Computed values

Br6NbTe2 in P-1
functional: HSE06
calculated min. direct gap: 1.10 eV